DFT results

formula; space group; functional; result; expt.
hexagonal VO; P63/mmc; r2SCAN+U; "density 5.57 g/cm³; energy above competing phases 34 meV/atom"; VO (Fm-3m): density 5.758 g/cm³
tetragonal Co2VO4; I41/amd; r2SCAN+U; "density 5.26 g/cm³; energy above competing phases 46 meV/atom"; -
CsYRh2Te6; P-31m; r2SCAN+rVV10; "density 5.65 g/cm³; energy above competing phases 147 meV/atom; cohesive energy 3.99 eV/atom; states at Fermi level 0.37 per eV per atom"; -
LiBa3Pd; P63/mmc; r2SCAN+rVV10; "density 3.78 g/cm³; cohesive energy 2.76 eV/atom; states at Fermi level 0.658 per eV per atom"; -
tetragonal Ba3Re2O7; I4/mmm; r2SCAN+rVV10; "density 8.59 g/cm³; energy above competing phases 25 meV/atom; cohesive energy 6.04 eV/atom"; -
ZnHfF6; R-3; PBE; "density 4.45 g/cm³; energy above competing phases -44 meV/atom; cohesive energy 5.04 eV/atom"; -
Li2Mn3B2O7; Cc; r2SCAN; "density 3.91 g/cm³; energy above competing phases 50 meV/atom; cohesive energy 5.46 eV/atom"; -
triclinic (H3O)Na3(SO4)2·H2O; P1; r2SCAN; "density 1.92 g/cm³; energy above competing phases 33 meV/atom; cohesive energy 4.00 eV/atom"; -
BaZn2P2; P63/mmc; r2SCAN; "density 4.27 g/cm³; energy above competing phases 262 meV/atom; cohesive energy 2.93 eV/atom"; -
orthorhombic Rb2K4O3; Cmcm; r2SCAN; "density 3.02 g/cm³; cohesive energy 2.62 eV/atom"; -
cubic NaMgAs; F-43m; r2SCAN; "density 2.96 g/cm³; energy above competing phases 83 meV/atom; cohesive energy 2.59 eV/atom"; -
Be2SiC2; P42/nmc; PBE; "density 2.81 g/cm³; cohesive energy 5.59 eV/atom"; -